We ran r²SCAN+U on CoNb2(P2O7)3 [P21/c] and found that its elastic constant (C11) is 121 GPa, its elastic constant (C12) is 4.3 GPa, its elastic constant (C13) is 28.6 GPa, its elastic constant (C22) is 125 GPa, its elastic constant (C23) is -13.9 GPa and its elastic constant (C33) is 97.5 GPa.
When V₅O₉ [P1] is calculated with r²SCAN+U, the elastic constant (C44) is 87.6 GPa, the elastic constant (C55) is 102 GPa, the elastic constant (C66) is 106 GPa, the elastic constant (C14) is 13.1 GPa, the elastic constant (C15) is 16.5 GPa and the elastic constant (C16) is -21.9 GPa.
We ran DFT (r2SCAN) on CuGeO₃ (copper metagermanate) [R3̄] and found that its elastic constant (C15) is 3.0 GPa.
When Cu₂InIrO₆ [C2/c] is calculated with DFT (r2SCAN), the elastic constant (C44) is 64.4 GPa, the elastic constant (C55) is 34.0 GPa, the elastic constant (C66) is 0.1 GPa, the elastic constant (C15) is 1.0 GPa, the elastic constant (C25) is 5.4 GPa and the elastic constant (C35) is -12.2 GPa.
We ran DFT (r2SCAN) on ErFe₄B [P6/mmm] and found that its elastic constant (C11) is 276 GPa, its elastic constant (C12) is 90.4 GPa, its elastic constant (C13) is 94.0 GPa, its elastic constant (C33) is 306 GPa and its elastic constant (C44) is 86.8 GPa.
We ran DFT (r2SCAN) on PdAuZn [Cm] and found that its elastic constant (C44) is 66.1 GPa, its elastic constant (C55) is 38.7 GPa, its elastic constant (C66) is 60.5 GPa, its elastic constant (C15) is 9.2 GPa, its elastic constant (C25) is 4.2 GPa and its elastic constant (C35) is -15.2 GPa.
We ran r²SCAN+U on Mn₃(P₂O₇)₂ [P1] and found that its elastic constant (C45) is 0.4 GPa, its elastic constant (C46) is 19.4 GPa and its elastic constant (C56) is -0.2 GPa.
When VNiPt2 [Pmmn] is calculated with DFT (r2SCAN), the elastic constant (C44) is 89.9 GPa, the elastic constant (C55) is 70.9 GPa and the elastic constant (C66) is 72.5 GPa.